| Formula | Symmetry | Method | Formation energy [eV/atom] |
|---|---|---|---|
| rhombohedral In₄BAs₃Sb₂ | R3m | BEEF-vdW | 0.06 |